formula & space group & case & functional & remark & result & experimental value \\
\hline
polar o-phase (Pca21) ZrO2 containing uncompensated O vacancies at a site concentration of 1.56% & - & polarization flipped uniformly in a stress-free Zr32O63 cell, polar layers and nonpolar spacers trading roles & r²SCAN+rVV10 & this method missed its lab check; real films switch at far lower fields & intrinsic coercive field from the path's steepest slope (forward) 10.7 MV/cm; intrinsic coercive field from the path's steepest slope (backward) 8.7 MV/cm & - \\
hafnium zirconate & Pc & N interstitial defect (N_i), polar orthorhombic phase, Hf and Zr in alternate (001) planes, charge -2, spin 1/2, about C1 symmetry, nucleus: Zr with 7 O at 2.08 to 2.49 Å and 1 N at 2.27 Å, 2.27 Å from the atom with the most spin & DFT-HSE06 & this charge is never the stable one; the isotropic part is numerically unsure by about 3 MHz; the isotropic part lacks core polarization & principal ⁹¹Zr hyperfine value (smallest in size) 6.39 MHz; principal ⁹¹Zr hyperfine value (middle in size) 11.5 MHz; principal ⁹¹Zr hyperfine value (largest in size) 12.2 MHz & - \\
amorphous InGaZnO4 cooled from the melt at 270 K/ps & - & O atom (neighbours Zn at 2.00 Å (which has 4 O), Ga at 2.00 Å (5 O), In at 2.12 Å (6 O), Zn at 2.22 Å (4 O)), defect-free quenched model 4 in its rearranged, lower-energy state, convolved with a 1 eV broadening function, energy axis calibrated on the observed ZnO peak & r²SCAN with half a core hole & not checked against measurements; a learned potential made the glass & peak cross-section of the O K-edge absorption (1st of 2 peaks) 1.02 Mb; peak cross-section of the O K-edge absorption (2nd of 2 peaks) 1.16 Mb & - \\
clean Ru(0001) & - & tetrakis(dimethylamido)hafnium adsorbed on a full inhibitor layer of HCOOH (bound by HCOOH → CHO2* + ½ H2; 7.6 per nm²), less one molecule per cell,, lateral cell area: 1.57 nm² & optB88-vdW//r²SCAN+rVV10 & not checked against measurements & molecular adsorption energy (negative if bound) -1.09 eV & - \\
a-InGaO (In:Ga = 1:1) & - & O atom (bonded to 1 In and 2 Ga; 3.37 Å from the defect) at an O vacancy (charge +2; the missing O was bonded to 1 In and 2 Ga; nearest metals Ga at 2.3 Å, Ga at 2.3 Å, Ga at 2.6 Å, Ga at 2.8 Å and In at 3.1 Å) & DFT-r2SCAN & such values missed their lab check; a learned potential made the glass; the sign means little, as η is near 1 & quadrupole coupling C_Q of ¹⁷O 3.89 MHz; field-gradient asymmetry η 0.98 & - \\
one As atom filling a single W vacancy 5.1 Å beneath the Si-terminated (112) facet of tetragonal-phase WSi2 & - & - & r²SCAN+rVV10 on rescaled rev-vdW-DF2 geometries & the same calculation in rev-vdW-DF2 missed its lab check on pure metals & substitution energy (As taken from gaseous AsH3 minus 3/2 H2, W returned to solid W) 4.33 eV & - \\
Hf0.5Zr0.5O2 (polar orthorhombic Pca2₁) doped with Gd on 6.25% of the cation sublattice and charge-balanced by vacancies on 1.56% of O sites & - & -3% biaxially strained (001) film, disorder represented by a single Hf15Zr15Gd2O63 SQS, concerted polarization flip along the tetragonal pathway & r²SCAN+rVV10 & not checked against measurements & switching barrier 52.2 meV per formula unit; energy of the reversed state relative to the start, with the dopants left in place 26.8 meV per formula unit; spontaneous polarization (half the charge switched along c) 56.9 μC/cm² & - \\
gas-phase reaction MgFCl → MgCl + F & - & - & a collision-limit estimate on CCSD(T)//PBE0-D3(BJ) & not checked against measurements & log10 of an upper bound on the high-pressure rate constant in s⁻¹ (200 °C) -47.3; log10 of an upper bound on the high-pressure rate constant in s⁻¹ (300 °C) -36.2; log10 of an upper bound on the high-pressure rate constant in s⁻¹ (400 °C) -28.3 & - \\
gas-phase reaction BH3(OH2) → BH3 + H2O & - & - & ωB97M-V//PBE0-D3(BJ) & this method missed its lab check & bond dissociation enthalpy at 298 K 51.5 kJ/mol; Gibbs energy of reaction at 298 K and 1 bar 15 kJ/mol; Gibbs energy of reaction at 500 K and 1 bar -11 kJ/mol; Gibbs energy of reaction at 700 K and 1 bar -35 kJ/mol & - \\
SiO2 on Si(001) (model 2) & - & Si atom (bonded to 4 O at 1.60 to 1.61 Å; 4.0 Å into the amorphous SiO2 from the interface) in a stack & HSE06 ΔSCF & atoms' shifts narrowly missed their lab check; one small model of the interface; the frozen core made Si's shifts 12% too large in test molecules; includes this model's interface dipole & core-level Si 2p binding-energy shift (relative to the mean line inside the Si) 3.87 eV & - \\
ferroelectric lithium metaniobate & - & Mg interstitial defect (Mg_i), at the chemical-potential limit giving the lowest formation energy, Δμ(Mg) = -2.47 eV (elemental reference) & r²SCAN with HSE06 band edges + a polaron self-interaction correction & a lower state may be missing; not checked against measurements & formation energy with Fermi level at valence band top (charge +1) -2.56 eV & - \\
a-InZnO (In:Zn = 1:5) & - & metal atom (of those within 4 Å) whose 1s level changes most at an O vacancy (charge +2) & r²SCAN ΔSCF & not checked against measurements; a learned potential made the glass; without the cell's charged background, about 0.2 eV higher per unit of positive charge; some sites include a lasting rearrangement of the glass & core-level Zn 2p binding-energy shift (relative to its element's mean in the defect-free film, mean over 7 sites where that is Zn) 0.52 eV; core-level Zn 2p binding-energy shift (relative to its element's mean in the defect-free film, lowest of 7 sites where that is Zn) -0.07 eV; core-level Zn 2p binding-energy shift (relative to its element's mean in the defect-free film, highest of 7 sites where that is Zn) 0.89 eV & - \\
Si(100)-(2×1), with one H on each dimer atom, carrying the product of MoO2Br2 → MoOBr2(H)* + O* (with what it took from the surface in brackets) & - & reaction MoHOBr2* + H2 → MoH2Br2(OH)*, 1.18 nm² cell & HSE06-D3(BJ)//r²SCAN+rVV10 & not checked against measurements & reaction energy (from the separated reactants to the adsorbed products) 0.40 eV & - \\
a-SiO2 (4.1 OH/nm²) & - & surface O atom (bonded to Si, and to B of the adsorbate; 0.4 Å below the adsorbate-free surface's top heavy atom) beside the adsorbed product of the step O-H* + BCl3 → O-BCl2* + HCl, coverage 0.69 × 10¹⁴ cm⁻² & r²SCAN on r²SCAN+rVV10 geometries & one small patch, and a learned potential made the glass; the surface is metastable, as it has a lower form; the product may have lower forms & Bader charge of O (ground state) -1.60 e; Bader charge of O (with the core hole, counting its charge) -0.90 e & - \\
HCl adsorbed on Si-terminated tetragonal MoSi2(112) precovered with 3.2 CH per nm² & - & simulation cell of 1.24 nm² in the surface plane & rev-vdW-DF2 & this method missed its lab check on clean surfaces & adsorption energy (negative if bound) -0.29 eV; change in adsorption energy from the clean surface (positive if weaker) -0.02 eV & - \\
wurtzite AlN with In on 33.3% of the cation sites & - & (0001) film at +3% biaxial strain, one quasi-random Al32In16N48 cell & HSE06 on r²SCAN+rVV10 geometries & this method missed its lab check & theoretical band gap (counting any defect levels) 2.92 eV & - \\
hydroxylated m-HfO2(-111) surface (OH coverage: 2.3 nm⁻² terminal, 2.3 nm⁻² bridging) & - & band of the bend of OH bonded to two Hf (the lower in wavenumber of 2 such; 2 modes per cell) at the reacting site before the step O-H* + HfBr4 → O-HfBr3* + HBr, lateral cell size 1.3 nm² & DFT-PBEsol & such values missed their lab check in r2SCAN+rVV10 & harmonic wavenumber (intensity-weighted mean) 1015 cm-1 & - \\
HBr* → Br* + H* on Br-precovered Mo(110) (3.6 Br atoms/nm²) & - & simulation cell of 1.12 nm² in the surface plane & harmonic transition-state theory on RPBE//rev-vdW-DF2 & the saddle is mainly another motion than the bond's breaking; the reactant is unbound in this method, so this means little & log10 of the forward rate constant in s⁻¹ (200 °C) 12.6; log10 of the forward rate constant in s⁻¹ (300 °C) 12.6; log10 of the forward rate constant in s⁻¹ (400 °C) 12.7 & - \\
iridium & Fm-3m & freestanding 3.08 nm (100) film, number of atomic layers: 16, T: 300 K, transport axis: [011] & PBEsol on rescaled r²SCAN geometries & not checked against measurements & ballistic conductance per width (Fermi level shifted by -0.2 eV) 64.6 G₀/nm; ballistic conductance per width (Fermi level shifted by -0.1 eV) 65.9 G₀/nm; ballistic conductance per width (Fermi level shifted by +0.1 eV) 69.3 G₀/nm; ballistic conductance per width (Fermi level shifted by +0.2 eV) 68.2 G₀/nm & - \\
amorphous oxide with a metal composition of In:Ga:Zn = 1:2:1 & - & Ga atom (bonded to 5 O at 1.86 to 2.28 Å), pristine, quenched model 1 & r²SCAN with semicore states & such values missed their lab check; a learned potential made the glass & quadrupole coupling C_Q of ⁷¹Ga -14.1 MHz & - \\
gas-phase dissociation TeH(vinyl) → Te(vinyl) + H & - & - & CCSD(T)//ωB97X-D3(BJ) & not checked against measurements & bond dissociation energy at 0 K 2.66 eV & - \\
clean Ge(100) (p(2×2), buckled dimers) & - & recoil ejection of Ge from the surface, kick along the outward normal to the Ge atom, which has 4 Ge-Ge bonds to the surface and lies 1.62 Å below the highest atom, 1.28 nm² cell at 0 K & r²SCAN+rVV10 on r²SCAN geometries & the same calculation in r2SCAN missed its lab check on differences between elements' cohesive energies & frozen-atom removal energy (to take neutral Ge far away with every atom frozen) 6.79 eV & - \\
titanium trialuminide & I4/mmm & interstitial N diffusion, highest-energy transition state of (001) in-plane migration, N with 3 Al and 1 Ti neighbors & DFT-r2SCAN & - & shortest N-Al distance 1.86 Å; shortest N-Ti distance 1.87 Å; distance of N from the nearest ideal Al site 1.64 Å; length of N's hop 1.00 Å & - \\
Ge–Ge bond scission in GeH2(GeH3)-GeH3 (Ge cluster model) by aqueous HF2⁻ in the presence of NH4⁺ & - & explicit solvation by 3 extra waters, 1 molar etchant in preassociated form, direct channel, not via an adduct & PBE0-D3(BJ)/SMD//B3LYP-D4 & this method missed its lab check; the change with temperature is unreliable; ωB97M-V's barriers for Ge and SiGe are far above those from measured etch rates & log10 of the Eyring rate per bond in s⁻¹ (80 °C, 1 mol/L of preassociated etchant) -11.9 & - \\
CuH & P63mc & - & optB88-vdW//rev-vdW-DF2 & not checked against measurements & formation energy 0.14 eV/atom & formation enthalpy = 5.1 kcal/mol (298 K) \\
bare W(110) & - & MoO2Cl2 adsorbed on a full inhibitor layer of bis(dimethylamino)dimethylsilane (bound by SiMe2(NMe2)2 → SiC4H12N* + C2H6N*; 1.3 per nm²), less one molecule per cell,, 1.48 nm² cell & r²SCAN+rVV10 & not checked against measurements & molecular adsorption energy (negative if bound) -4.54 eV & - \\
a regular O atom near the interface of amorphous HfO2 on amorphous InGaZnO4 & - & 5.6 Å into the amorphous HfO2 from interface 2, total charge +1, reaction: among the atoms of O-H, a step that breaks O-H and forms Zn-O, Hf-O, Hf-H and O-H & HISS + transition-state theory with a kT/h prefactor & one path at one site in one model; a more direct path may be much lower; not checked against measurements & log10 of the zero-point-corrected forward rate per second (at 125 °C) -1.4; log10 of the zero-point-corrected forward rate per second (at 400 °C) 4.7; log10 of the zero-point-corrected reverse rate per second (at 125 °C) -6.7; log10 of the zero-point-corrected reverse rate per second (at 400 °C) 1.5 & - \\
amorphous In-Ga-Zn oxide (In:Ga:Zn = 1:3:6) & - & Zn atom (bonded to 5 O at 1.97 to 2.15 Å), defect-free, quenched sample 2 & r²SCAN with semicore states & such values missed their lab check; a learned potential made the glass & quadrupole coupling C_Q of ⁶⁷Zn 16.0 MHz & - \\
(Gd, Ga)-codoped Hf0.5Zr0.5O2 in the antipolar Pbca structure (6.25% and 6.25% cation substitution, respectively, with compensating vacancies at 3.12% of O sites) & - & 0 GPa, Hf14Zr14Gd2Ga2O62 quasirandom supercell, single configuration & DFT (LDA) & not checked against measurements & energy relative to the polar Pca21 phase 2.3 meV per formula unit & - \\
alpha-Al2O3 & R-3c & Cl on O's site next to interstitial H, charge 0, atom: Cl with 4 Al at 2.14 to 2.38 Å and 7 O at 2.64 to 2.76 Å, part of the defect & DFT-r2SCAN & - & Bader charge of Cl (ground state) -0.91 e & - \\
gaseous IrO(OH)2 & - & name: dihydroxooxoiridium & ωB97X-D3(BJ) & - & shortest Ir-O distance (center to ligand) 1.675 Å; longest Ir-O distance (center to ligand) 1.857 Å; smallest O-Ir-O angle 119 degrees; largest O-Ir-O angle 121 degrees & - \\
CaF2 & Fm-3m & Sc on Ca's site & DFT-HSE06 & - & distance from the Sc atom to its nearest neighbour, F (charge +1) 2.17 Å; displacement of the Sc atom from the lattice site (charge +1) 0.00 Å; distance from the Sc atom to its nearest neighbour, F (charge 0) 2.32 Å; displacement of the Sc atom from the lattice site (charge 0) 0.00 Å; distance from the Sc atom to its nearest neighbour, F (charge -2) 2.28 Å; displacement of the Sc atom from the lattice site (charge -2) 0.27 Å & - \\